Simulation summary

## NaSb3O4Cl2 (space group Amm2)
r²SCAN + spin-orbit coupling results
SOC-induced valence-band spin splitting: 3 meV
spin splitting of the conduction band: 47 meV
spin-splitting coefficient α_CB: 0.64 eV Å

## Cs2Ni3Se4 (cesium nickel selenide) (space group Fmmm)
r²SCAN + spin-orbit coupling results
SOC-induced valence-band spin splitting: 0.00 meV
valence-band spin-splitting strength α_v: 0.00 eV Å
spin splitting of the conduction band: 0.00 meV
spin-splitting coefficient α_CB: 0.00 eV Å

## NaInGeS3 (space group P21/m)
r²SCAN + spin-orbit coupling results
SOC-induced valence-band spin splitting: 0.00 meV
valence-band spin-splitting strength α_v: 0.00 eV Å
spin splitting of the conduction band: 0.00 meV
spin-splitting coefficient α_CB: 0.00 eV Å

## CsPbScF6 (cesium lead scandium fluoride) (space group P312)
r²SCAN + spin-orbit coupling results
SOC-induced valence-band spin splitting: 6 meV
spin splitting of the conduction band: 28 meV
spin-splitting coefficient α_CB: 0.15 eV Å

## FrY5S8 (francium yttrium sulfide) (space group C2/m)
r²SCAN + spin-orbit coupling results
SOC-induced valence-band spin splitting: 0.00 meV
valence-band spin-splitting strength α_v: 0.00 eV Å
spin splitting of the conduction band: 0.00 meV
spin-splitting coefficient α_CB: 0.00 eV Å

## KSrNbSe4 (space group P21/m)
r²SCAN + spin-orbit coupling results
SOC-induced valence-band spin splitting: 0.00 meV
valence-band spin-splitting strength α_v: 0.00 eV Å
spin splitting of the conduction band: 0.00 meV
spin-splitting coefficient α_CB: 0.00 eV Å

## Sc2(TeO3)3 (space group P21/c)
r²SCAN + spin-orbit coupling results
SOC-induced valence-band spin splitting: 0.00 meV
valence-band spin-splitting strength α_v: 0.00 eV Å
spin splitting of the conduction band: 0.00 meV
spin-splitting coefficient α_CB: 0.00 eV Å

## Rb2SnAsH (space group P21/m)
r²SCAN + spin-orbit coupling results
SOC-induced valence-band spin splitting: 0.00 meV
valence-band spin-splitting strength α_v: 0.00 eV Å
spin splitting of the conduction band: 0.00 meV
spin-splitting coefficient α_CB: 0.00 eV Å

## GeRuS (space group Pmn21)
r²SCAN + spin-orbit coupling results
SOC-induced valence-band spin splitting: 11 meV
spin splitting of the conduction band: 49 meV

## Sn2TeS6 (space group P-31m)
r²SCAN + spin-orbit coupling results
SOC-induced valence-band spin splitting: 0.00 meV
valence-band spin-splitting strength α_v: 0.00 eV Å
spin splitting of the conduction band: 0.00 meV
spin-splitting coefficient α_CB: 0.00 eV Å

## NaLuP2S6 (space group P-1)
r²SCAN + spin-orbit coupling results
SOC-induced valence-band spin splitting: 0.00 meV
valence-band spin-splitting strength α_v: 0.00 eV Å
spin splitting of the conduction band: 0.00 meV
spin-splitting coefficient α_CB: 0.00 eV Å

## SrCuNb2O6F (space group I-4m2)
r²SCAN + spin-orbit coupling results
SOC-induced valence-band spin splitting: 68 meV
spin splitting of the conduction band: 0.00 meV